formula & case & theory & remark & result \\
\hline
amorphous In-Ga-Zn oxide (In:Ga:Zn = 5:1:6) & Zn atom (bonded to 4 O; 2.44 Å from the defect) at interstitial H (charge +1; as a hydroxyl; nearest metals Zn at 2.4 Å, Ga at 2.6 Å, Zn at 2.6 Å, Zn at 2.7 Å and In at 2.8 Å) & LAK on r²SCAN geometries & such values missed their lab check; a learned potential made the glass; the sign means little, as η is near 1 & C_Q(⁶⁷Zn) -12.2 MHz \\
heterobilayer of SnSSe over SnSe$_2$, stacked AbC CaB, with atomic planes S, Sn, Se from the bottom up in the upper layer & site letters run upward, cations lowercase and anions uppercase, layers constrained to equal in-plane lattice constants & rev-vdW-DF2 & not checked against measurements & potential step (top vacuum minus bottom vacuum) 322.3 mV \\